[DFT (LDA)] low-cristobalite gallium phosphate, +0.8% uniaxial strain along [010]: CBM effective mass = 0.55 m_0